DFT results

gaseous WO2(NMe2)⁻, singlet, anion of: (dimethylamido)dioxotungsten
functional: ωB97X-D3(BJ)
Hirshfeld charge on the W atom: 0.22 e
Hirshfeld charge on each O atom: -0.49 e
Hirshfeld charge on the dimethylamido ligand: -0.23 e

gaseous WO2Me2, name: dimethyldioxotungsten
functional: ωB97X-D3(BJ)
Hirshfeld charge on the W atom: 0.81 e
Hirshfeld charge on each O atom: -0.34 e
Hirshfeld charge on each methyl ligand: -0.07 e